Computed values

rVV10 run on Ge2Al2Se5 [P-3m1], sheet, 2 layers finished: mean nearest-neighbour distance = 2.688 Å, out-of-plane distance between the outermost atoms = 28.82 Å, mean interlayer spacing ⟨d⟩ = 15.99 Å
PBEsol run on scandium indium nitride Sc₃InN₄ [P4/mmm], (1 1 0)-oriented surface, 11.3 Å slab finished: mean nearest-neighbour distance = 2.199 Å, geometric slab thickness excluding atomic radii = 9.179 Å, closest atom–atom distance = 2.147 Å
PBEsol run on hafnium titanium nitride Hf₂TiN₃ [Immm], (0 0 1)-oriented surface, 14.0 Å slab finished: mean nearest-neighbour distance = 2.148 Å, geometric slab thickness excluding atomic radii = 12.33 Å, closest atom–atom distance = 2.046 Å
PBE run on boron phosphide [R3̄m], (112̄0)-oriented surface, 9.7 Å slab finished: mean nearest-neighbour distance = 1.825 Å, geometric slab thickness excluding atomic radii = 8.402 Å, closest atom–atom distance = 1.656 Å
LDA run on alpha-cristobalite silica [P4₁2₁2], (0 0 1)-oriented surface, 5.1 Å slab finished: mean nearest-neighbour distance = 1.561 Å, geometric slab thickness excluding atomic radii = 3.616 Å, closest atom–atom distance = 1.515 Å
PBE+D3(BJ) run on Ga4Te2SeS [Pm], sheet, 2 layers finished: mean nearest-neighbour distance = 2.474 Å, out-of-plane distance between the outermost atoms = 13.26 Å, mean interlayer spacing ⟨d⟩ = 8.133 Å
PBEsol run on chromium iron telluride CrFeTe₂ [P3̄m1], (112̄0)-oriented surface, 6.0 Å slab finished: mean nearest-neighbour distance = 2.529 Å, geometric slab thickness excluding atomic radii = 4.138 Å, closest atom–atom distance = 2.420 Å
PBEsol run on cobalt disilicide [P4/mmm], (1 1 0)-oriented surface, 7.6 Å slab finished: mean nearest-neighbour distance = 2.261 Å, geometric slab thickness excluding atomic radii = 5.944 Å, closest atom–atom distance = 2.202 Å
PBE run on W-Mo compound WMo [Cmmm], (0 1 0)-oriented surface, 9.0 Å slab finished: mean nearest-neighbour distance = 2.678 Å, geometric slab thickness excluding atomic radii = 6.614 Å, closest atom–atom distance = 2.657 Å
PBEsol run on Cu-Ni compound CuNi₃, thin film exposing the (111) face, thickness ≈ 8 Å, Co substituted for the outermost Cu finished: mean nearest-neighbour distance = 2.413 Å, out-of-plane distance between the outermost atoms = 5.985 Å, substituent–host nearest-neighbor distance in the film = 2.385 Å
PBE run on AgBiAsI [R3m], (112̄0)-oriented surface, 12.5 Å slab (remark: doubtful: the cells may differ in a second way, such as a distortion that only some of them made, so their differences needn't come from the stated change) finished: mean nearest-neighbour distance = 2.717 Å, geometric slab thickness excluding atomic radii = 13.49 Å, closest atom–atom distance = 2.504 Å
PBE+D3(BJ) run on In4Se3S [Cm], sheet, 2 layers finished: mean nearest-neighbour distance = 2.615 Å, out-of-plane distance between the outermost atoms = 13.71 Å, mean interlayer spacing ⟨d⟩ = 8.281 Å
PBEsol run on titanium molybdenum nitride TiMoN [I4₁md], (1 1 0)-oriented surface, 7.4 Å slab finished: mean nearest-neighbour distance = 1.973 Å, geometric slab thickness excluding atomic radii = 5.976 Å, closest atom–atom distance = 1.847 Å
PBE+D3(BJ) run on Fe₄SeTe₃ [Amm2], atomically thin sheet, 2L finished: mean nearest-neighbour distance = 2.473 Å, out-of-plane distance between the outermost atoms = 9.978 Å, mean interlayer spacing ⟨d⟩ = 6.250 Å
PBEsol run on Ir2AlSi2 [P-3m1], (10-10) surface, 10.7 Å film finished: mean nearest-neighbour distance = 2.382 Å, geometric slab thickness excluding atomic radii = 9.256 Å, closest atom–atom distance = 2.361 Å
r2SCAN run on ReGe2 [C2/m], (100) surface, 16.0 Å film finished: mean nearest-neighbour distance = 2.528 Å, geometric slab thickness excluding atomic radii = 14.03 Å, closest atom–atom distance = 2.469 Å
PBEsol run on hafnium titanate [C2], (1 0 0)-oriented surface, 7.3 Å slab finished: mean nearest-neighbour distance = 1.874 Å, geometric slab thickness excluding atomic radii = 6.670 Å, closest atom–atom distance = 1.789 Å
PBE run on rock-salt AgCl [Fm-3m], (001) surface, 14.0 Å film finished: mean nearest-neighbour distance = 2.781 Å, geometric slab thickness excluding atomic radii = 11.36 Å, closest atom–atom distance = 2.747 Å
PBE run on ZrGe, (10-10) film, about 10 Å thick, with Al for the outermost Ge finished: mean nearest-neighbour distance = 2.744 Å, out-of-plane distance between the outermost atoms = 8.980 Å, substituent–host nearest-neighbor distance in the film = 2.870 Å
PBEsol run on L10 NiFe [P4/mmm], (1 1 0)-oriented surface, 7.0 Å slab finished: mean nearest-neighbour distance = 2.431 Å, geometric slab thickness excluding atomic radii = 5.205 Å, closest atom–atom distance = 2.423 Å
PBEsol run on indium aluminum nitride InAl₃N₄ [Cm], (0 1 0)-oriented surface, 6.4 Å slab finished: mean nearest-neighbour distance = 1.863 Å, geometric slab thickness excluding atomic radii = 5.120 Å, closest atom–atom distance = 1.798 Å
PBE run on Zn₅S₂Se₂Te [I4̄m2], (1 0 0)-oriented surface, 8.1 Å slab finished: mean nearest-neighbour distance = 2.395 Å, geometric slab thickness excluding atomic radii = 6.858 Å, closest atom–atom distance = 2.300 Å
r2SCAN+D3(BJ) run on 3R-molybdenum diselenide, atomically thin sheet, 2L finished: mean nearest-neighbour distance = 2.527 Å, out-of-plane distance between the outermost atoms = 9.834 Å, mean interlayer spacing ⟨d⟩ = 6.519 Å
PBEsol run on NiTe, (11-20) film, about 8 Å thick, with S for the outermost Te finished: mean nearest-neighbour distance = 2.375 Å, out-of-plane distance between the outermost atoms = 5.444 Å, substituent–host nearest-neighbor distance in the film = 2.225 Å